When Cd2InTaO6 [P21/c, monoclinic] is calculated with an optimally tuned hybrid (PBE-based, with a spin-orbit correction), the theoretical difference between the minimum direct gap and the fundamental gap with the optimally tuned hybrid functional is 0.00 eV. When SrHg(CO3)2 [P21/c, monoclinic] is calculated with an optimally tuned hybrid (PBE-based, with a spin-orbit correction), the theoretical difference between the minimum direct gap and the fundamental gap with the optimally tuned hybrid functional is 0.15 eV. When BaZn(CO3)2 [P212121, orthorhombic] is calculated with an optimally tuned hybrid (PBE-based, with a spin-orbit correction), the theoretical difference between the minimum direct gap and the fundamental gap with the optimally tuned hybrid functional is 0.07 eV. When MgSeO3 [Pnma, orthorhombic] is calculated with an optimally tuned hybrid (PBE-based, with a spin-orbit correction), the theoretical difference between the minimum direct gap and the fundamental gap with the optimally tuned hybrid functional is 0.32 eV. We ran an optimally tuned hybrid (PBE-based) on LiBeBO3 [Cc, monoclinic] and found that its theoretical difference between the minimum direct gap and the fundamental gap with the optimally tuned hybrid functional is 0.00 eV, its tuned short-range exact-exchange mixing parameter is 36.2 % and its spread of the Wannier function used for tuning is 0.88 Å². We ran an optimally tuned hybrid (PBE-based, with a spin-orbit correction) on YAgSe2 [I41/amd] and found that its theoretical difference between the minimum direct gap and the fundamental gap with the optimally tuned hybrid functional is 1.47 eV. When SrLu2O4 [Fd-3m, cubic] is calculated with an optimally tuned hybrid (PBE-based, with a spin-orbit correction), the theoretical difference between the minimum direct gap and the fundamental gap with the optimally tuned hybrid functional is 0.26 eV. We ran an optimally tuned hybrid (PBE-based) on MgSiF6 [R-3, rhombohedral] and found that its theoretical difference between the minimum direct gap and the fundamental gap with the optimally tuned hybrid functional is 0.00 eV, its tuned short-range exact-exchange mixing parameter is 48.1 % and its spread of the Wannier function used for tuning is 0.53 Å². When BaCdO2 [Pnma, orthorhombic] is calculated with an optimally tuned hybrid (PBE-based, with a spin-orbit correction), the theoretical difference between the minimum direct gap and the fundamental gap with the optimally tuned hybrid functional is 0.10 eV. When Pb3TiO5 [P1, triclinic] is calculated with an optimally tuned hybrid (PBE-based, with a spin-orbit correction), the theoretical difference between the minimum direct gap and the fundamental gap with the optimally tuned hybrid functional is 0.04 eV. We ran an optimally tuned hybrid (PBE-based) on CaSiN2 [P212121, orthorhombic] and found that its theoretical difference between the minimum direct gap and the fundamental gap with the optimally tuned hybrid functional is 0.14 eV, its tuned short-range exact-exchange mixing parameter is 24.9 % and its spread of the Wannier function used for tuning is 1.61 Å². When Cs2BiIO6 [Fm-3m, cubic] is calculated with an optimally tuned hybrid (PBE-based, with a spin-orbit correction), the theoretical difference between the minimum direct gap and the fundamental gap with the optimally tuned hybrid functional is 0.31 eV.